Task: estimate the r2SCAN-D4//ωB97X-D3(BJ) result for the gas-phase dissociative ionization e⁻ + AlMe3(OMe2) → AlMe3 + Me2O⁺ + 2 e⁻ (remark: not checked against measurements).
Answer: reaction threshold energy from thermochemistry at 0 K 10.30 eV